Computed values

| Crystal | Symmetry | Case | Method | Remark | Result |
|---|---|---|---|---|---|
| Cu(100) with a terrace F coverage of 3.9 nm⁻² | - | etch step *CuF + *F → CuF2(g) (the Cu is an adatom, and takes F from the terrace), 1.01 nm² supercell | r2SCAN+rVV10 | the open-shell product is less sure | ZPE(separated products) − ZPE(reactants) -0.01 eV |
| La7Pt3 | P63mc | r2SCAN structure | r2SCAN | - | mean Fermi velocity vF 2.15 ×10⁵ m/s |